Calculated properties

According to HISS, an O-on-N substitution (O$_{N}$) in Cr$_3$PdN (space group Pm$\bar{3}$m, #221) (12.5% O) (remark: not the ground state; doubtful) has a density of states within about 0.4 eV of the Fermi energy of 0.292 states/eV per atom.

According to r²SCAN+rVV10, a neutral Co antisite on the Ir site (Co$_{Ir}$) (site 1 of 3) in Mo$_2$Ir$_3$Co$_3$ (space group Pm, #6) (32-atom cell) has a density of states within about 0.4 eV of the Fermi energy of 0.616 states/eV per atom, a spin polarization near E$_F$ of 2.26 %, a net μ$_{spin}$ per cell of 14.46 Bohr magnetons and a highest spin moment of any atom of 1.462 Bohr magnetons.